MoWO₆ in Pmm2, #25, -1.2% biaxial strain in the (001) plane
functional: HSE06@PBE
theoretical direct band gap: 2.401 eV